Computed values

[DD-RSH-CAM] ordered Sc0.125Al0.875N [Cm], substitutional nickel impurity at the aluminum site, an ordered alloy, on the 2a site with 4 N neighbours at a mean 1.91 Å (remark: this method missed its lab check on levels): full width at half maximum of the emission band at 300 K for electron capture at charge 0 = 0.66 eV
[DD-RSH-CAM] corundum (alumina), magnesium in an interstitial position (remark: a lower state may be missing; this method missed its lab check on levels): emission FWHM at 300 K for hole capture in charge state +1 = 1.08 eV
[DD-RSH-CAM] magnesium aluminate spinel [Fd-3m], substitutional hafnium impurity at the aluminum site (remark: a lower state may be missing; this method missed its lab check on levels): emission FWHM at 300 K for hole capture in charge state 0 = 0.81 eV
[HSE06] B-tantalum pentoxide [C2/c], substitutional tin impurity at the tantalum site (remark: not checked against measurements): full width at half maximum of the emission band at 300 K for electron capture at charge 0 = 0.77 eV
[HSE06] tetragonal zirconia, nickel in an interstitial position (remark: a lower state may be missing; this method missed its lab check on levels): emission FWHM at 300 K for hole capture in charge state +1 = 0.73 eV
[DD-RSH-CAM] w-aluminum nitride, substitutional tantalum impurity at the aluminum site: emission FWHM at 300 K for hole capture in charge state +1 = 0.67 eV
[DD-RSH-CAM] wurtzite gallium nitride [P63mc], substitutional silver impurity at the gallium site: full width at half maximum of the emission band at 300 K for electron capture at charge 0 = 0.41 eV
[DD-RSH-CAM] ordered Hf0.5Zr0.5O2 [P-1], substitutional titanium impurity at the zirconium site, an ordered alloy (remark: this method missed its lab check on levels): emission FWHM at 300 K for hole capture in charge state -1 = 0.72 eV
[HSE06] ordered In0.125Al0.875N [Cm], substitutional oxygen impurity at the nitrogen site, an ordered alloy, on the 4b site with 3 Al + 1 In neighbours at a mean 1.92 Å (remark: a lower state may be missing; a charge may not be stable; this method missed its lab check on levels): emission FWHM at 300 K for hole capture in charge state 0 = 0.67 eV
[HSE06] 2H-WSe2 [P63/mmc], Si on Se's site: full width at half maximum of the emission band at 300 K for electron capture at charge 0 = 0.30 eV
[DD-RSH-CAM] AsGeSe [Pnna], nitrogen in an interstitial position (remark: a lower state may be missing; this method missed its lab check on levels): emission FWHM at 300 K for hole capture in charge state -1 = 0.28 eV
[DD-RSH-CAM] CuAu-ordered GaAlAs2 [P-4m2], Cr on Ga's site, an ordered alloy (remark: may be too deep; this method missed its lab check on levels): full width at half maximum of the emission band at 300 K for electron capture at charge 0 = 0.23 eV
[DD-RSH-CAM] zinc-blende GeSi [F-43m], interstitial Ta (remark: a lower state may be missing; this method missed its lab check on levels): full width at half maximum of the emission band at 300 K for electron capture at charge +1 = 0.20 eV
[DD-RSH-CAM] quartz-type germanium dioxide, substitutional molybdenum impurity at the germanium site: full width at half maximum of the emission band at 300 K for electron capture at charge +2 = 0.91 eV
[DD-RSH-CAM] zinc blende silicon carbide, substitutional lithium impurity at the carbon site (remark: a charge may not be stable): emission FWHM at 300 K for hole capture in charge state +2 = 0.41 eV
[DD-RSH-CAM] cubic strontium titanate [Pm-3m], ruthenium in an interstitial position (remark: a lower state may be missing; a charge may not be stable; this method missed its lab check on levels): emission FWHM at 300 K for hole capture in charge state +2 = 0.74 eV
[HSE06] Al7BN8 [Cm], Zr on Al's site, an ordered alloy, on the 4b site with 4 N neighbours at a mean 1.90 Å (remark: this method missed its lab check on levels): emission FWHM at 300 K for hole capture in charge state 0 = 0.70 eV
[DD-RSH-CAM] tetragonal barium titanate [P4mm], substitutional tantalum impurity at the titanium site (remark: the perfect host is probably unstable at 0 K; this method missed its lab check on levels): emission FWHM at 300 K for hole capture in charge state 0 = 0.75 eV
[HSE06] 2H-WS2 [P63/mmc], Sn on S's site: full width at half maximum of the emission band at 300 K for electron capture at charge 0 = 0.21 eV
[HSE06] anatase (titanium dioxide), chromium in an interstitial position (remark: a lower state may be missing; this method missed its lab check on levels): emission FWHM at 300 K for hole capture in charge state +3 = 0.79 eV
[DD-RSH-CAM] alpha-silicon nitride, substitutional tantalum impurity at the silicon site, on the 6c site with 4 N neighbours at a mean 1.74 Å (remark: this method missed its lab check on levels): emission FWHM at 300 K for hole capture in charge state 0 = 0.67 eV
[DD-RSH-CAM] wurtzite BeO [P63mc], Ni on Be's site (remark: this method missed its lab check on levels): emission FWHM at 300 K for hole capture in charge state -1 = 0.84 eV
[DD-RSH-CAM] boron carbide (B4C) [Cm], nitrogen in an interstitial position (remark: a lower state may be missing; this method missed its lab check on levels): full width at half maximum of the emission band at 300 K for electron capture at charge 0 = 0.38 eV
[DD-RSH-CAM] indium gallium zinc oxide (ZnInGaO4) [R3m], substitutional lead impurity at the gallium site (remark: a lower state may be missing; a charge may not be stable; this method missed its lab check on levels): emission FWHM at 300 K for hole capture in charge state 0 = 0.67 eV